First-principles data

Compound & Space group & Case & Theory & Electronic density of states near the Fermi level (within about 0.2 eV) [states/eV per atom] & Hill-averaged shear modulus G$_{H}$ [GPa] & Modulus of elasticity (Hill average) [GPa] & Single-crystal elastic constant C11 [GPa] & Single-crystal elastic constant C12 [GPa] & Single-crystal elastic constant C13 [GPa] \\
\hline
Ag$_{3}$Pt$_{2}$ & I4/mmm, tetragonal & at the lattice parameters of Pt$_{2}$Pd$_{3}$ & r2SCAN & 0.364 & 64.42 & 177.6 & 341.4 & 167.4 & 222.2 \\